[r²SCAN+rVV10] ilmenite-type ZnTiO3 [R-3, No. 148]: electron density-of-states effective mass = 14.42 mₑ, hole density-of-states effective mass = 6.24 mₑ, smallest splitting between the lowest and next conduction bands near the conduction band minimum = 0.05 eV, electron effective mass in the lightest direction = 2.93 mₑ, maximum directional electron effective mass = 6.93 mₑ, energy separation between the CBM and the opposite-spin conduction band edge = 0.00 eV
[r²SCAN+rVV10] ilmenite ZnSnO3: electron density-of-states effective mass = 0.23 mₑ, hole density-of-states effective mass = 12.17 mₑ, smallest splitting between the lowest and next conduction bands near the conduction band minimum = 3.96 eV, electron effective mass in the lightest direction = 0.23 mₑ, maximum directional electron effective mass = 0.24 mₑ, energy separation between the CBM and the opposite-spin conduction band edge = 0.00 eV